Crystal & Symmetry & Case & Functional & Lattice constant a [Å] & Lattice constant b [Å] & Lattice constant c [Å] & Density [g/cm³] & Mean distance to the nearest neighbour [Å] & Shortest distance from Zr to its first shell of neighbours [Å] \\
\hline
Al3Au3Zr2Sc & #38 & under biaxial strain of +2% in the (001) plane & r2SCAN & 4.197 & 12.01 & 6.745 & 8.785 & 2.704 & 2.894 \\